We ran PBE on Ir/Rh/Au(111) at +2% strain, 400 °C, 100 Pa and found that its O + H reaction barrier is 1.62 eV and its activation energy for OH + H is 0.91 eV.